Computed values

InHgRbBr6 (P312, #149) by DFT (r2SCAN) -> volume per atom 37 Å3/atom
ordered Mg0.5Cd0.25Zn0.25O (P4mm, #99) by BLYP -> c33 85.65 GPa, c44 56.60 GPa, νH 0.325, polycrystalline P-wave velocity 5.442 km/s, transverse wave speed cT in a polycrystalline solid 2.772 km/s, elastic Debye temperature θD 409.5 K
CaPtH2 (R-3m) by DFT (PBEsol) (remark: doubtful) -> average electronic part of the relative permittivity 13.45, n_avg (long-wavelength limit, mean over directions) 3.668
CuSrBaO2Se (I4/mmm, #139) by LDA+U -> density of states N(E) averaged over approximately EF ± 0.4 eV 0.341 states/eV per atom